We ran r2SCAN meta-GGA on the (001) facet of γ-manganese(IV) oxide (space group C2/m) (6.0 Å film) (remark: not the ground state) and found that its specific surface energy is 1.0 J m⁻².

When the (010) facet of Hf<sub>2</sub>TiCrC<sub>4</sub> (space group C2/m) (7.8 Å film) is calculated with HSE06 hybrid DFT (remark: doubtful: it includes the strain energy of another functional's geometry), the specific surface energy is 3.5 J m⁻².

We ran DFT (PBEsol) on ordered Cd<sub>0.5</sub>Zn<sub>0.5</sub>GeAs<sub>2</sub> (space group I-4) and found that its elastic constant C<sub>44</sub> is 43.94 GPa, its Poisson's ratio (Voigt–Reuss–Hill average) is 0.279, its speed of sound (longitudinal, polycrystalline) is 4.460 km/s, its shear sound speed (polycrystalline) is 2.471 km/s and its Debye temperature Θ<sub>D</sub> from the average sound velocity is 285.2 K.

We ran r2SCAN+rVV10 on MnSe<sub>2</sub>O<sub>5</sub> (space group C2/c) and found that its largest on-site spin moment is 4.409 Bohr magnetons.

When Rb2AcLaSe4 (space group P2/m) is calculated with r2SCAN meta-GGA, the lattice constant a is 7.858 Å, the cell length b is 4.536 Å and the c is 8.385 Å.

We ran HSE06 hybrid DFT on an atomically thin sheet of ordered HfS<sub>0.5</sub>Se<sub>1.5</sub> and found that its electron affinity χ is 4.8 eV.

When a neutral oxygen-site vacancy (V<sub>O</sub>) in SrAgO<sub>2</sub> (space group P4/mmm) (32-atom cell) is calculated with HSEsol, the D(E) averaged from about 0.4 eV below to about 0.4 eV above E<sub>F</sub> is 0.125 states/eV per atom.

We ran TPSSh on Zr<sub>2</sub>TiGeO<sub>8</sub> (space group Imm2) and found that its calculated width of the largest electronic gap close to E<sub>F</sub> is 3.178 eV and its calculated energy gap between occupied and unoccupied states is 3.178 eV.

We ran DFT (PBEsol) on Ba<sub>4</sub>Sr<sub>4</sub>Ge<sub>4</sub>AsSe<sub>15</sub> (space group Cm) (remark: doubtful) and found that its largest on-site spin moment is 0.151 Bohr magnetons.

When Ba2FeBiO6 (space group Fm-3m) is calculated with DFT (PBEsol) (remark: not the ground state), the softest optical mode frequency at q = 0 (negative if unstable) is 56.85 1/cm.

When WAu<sub>3</sub> (space group Fm-3m) is calculated with DFT (PBEsol) (remark: doubtful: the cell and its end members may not have kept one structure), the mixing enthalpy (reference states: W and Au, both in space group Im-3m) is 500.6 meV atom⁻¹.

When Cd3Zn2SeTe4 (space group I-4m2) is calculated with HSE06 hybrid DFT, the lattice constant a is 4.455 Å, the c is 31.62 Å, the ρ is 5.594 g/cm³, the mean nearest-neighbour distance is 2.710 Å and the shortest interatomic contact is 2.563 Å.